First-principles data

reaction RuO4* → RuO3* + O* on Al-terminated RuAl(100) precovered with 6.5 CH3 per nm², slab cell with a surface area of 1.07 nm²
functional: rev-vdW-DF2
remark: this method missed its lab check on clean surfaces' barriers; the surface itself rearranges; the layer rearranges into a higher form than its reference, and a lower one may exist; the barrier may be too high, as the path starts above the reactants' lowest state; the saddle has no imaginary mode on a rigid slab
energy barrier for the surface reaction from the adsorbed initial state: 1.05 eV